Calculated properties

- O2 Si1 (110) (space group C2221), film thickness 13.0 Å: DFT-r2SCAN surface energy 2.0 J/m²; vs observed: O2 Si1 (amorphous, fused silica): mean surface energy 0.3 J/m² (approximate, solid-vapour)
- SnSiO4 (space group P-421m), (100) surface, 8.9 Å film: rigid-ion Morse (force field) surface energy 1.5 J/m²
- Mn2 Sb1 (100) (space group P4/nmm), film thickness 7.7 Å: PET-OMat-S (machine-learned potential) (remark: not the ground state; doubtful: the cells may differ in a second way, such as a distortion that only some of them made, so their differences needn't come from the stated change) surface energy 1.0 J/m²
- Ge1 Pd1 Pt1 Si1 (100) (space group Pmn21), film thickness 7.2 Å: DFT-r2SCAN (remark: doubtful: it includes the strain energy of another functional's geometry) surface energy 1.3 J/m²
- beta-Ge3N4 (0001) (space group P63/m), film thickness 7.8 Å: PBE+D3 (remark: doubtful: it includes the strain energy of another functional's geometry) surface energy 2.1 J/m²
- rutile-type ZrO2 (001), film thickness 9.7 Å: RPBE (remark: doubtful: it includes the strain energy of another functional's geometry) surface energy 1.3 J/m²; vs observed: ZrO2 (amorphous): mean surface energy 0.5 J/m² (surface in air, drop solution calorimetry)
- Hf1 O4 V1 (010) (space group Cmmm), film thickness 9.9 Å: PET-OMat-S (machine-learned potential) surface energy 0.9 J/m²
- α-cristobalite GeO2 (space group P41212), (001) surface, 7.2 Å film: SCAN (remark: doubtful: it includes the strain energy of another functional's geometry) surface energy 1.7 J/m²
- W2GeSi3 (space group Amm2), (010) surface, 6.9 Å film: DFT-PBE surface energy 2.1 J/m²
- GeSnSSe (space group R3m), (11-20) surface, 4.0 Å film: DFT-PBEsol surface energy 0.2 J/m²
- CdS (space group P63/mmc), (10-10) surface, 13.2 Å film: WC (remark: doubtful: it includes the strain energy of another functional's geometry) surface energy 0.5 J/m²
- Al2 Ga1 Sb3 (010) (space group Imm2), film thickness 13.2 Å: MACE-MPA-0 (machine-learned potential) surface energy 0.5 J/m²